With rev-vdW-DF2, we obtain for H loss from SiH2Cl2* to give SiHCl2* and H* on the Si-terminated (10-12) facet of TaSi2 already carrying 7.9 Br adatoms per nm² (A = 1.53 nm²) (remark: this method missed its lab check on clean surfaces' barriers; the layer has a lower arrangement that the search missed; the surface itself rearranges; the layer rearranges into a higher form than its reference, and a lower one may exist; may include a further rebuilding of the surface; the barrier may be far too high, as the top wasn't joined to the reactant; no saddle, as the path falls straight to the products) an energy of the highest point on the proposed path relative to the gas-phase reactant of 1.22 eV.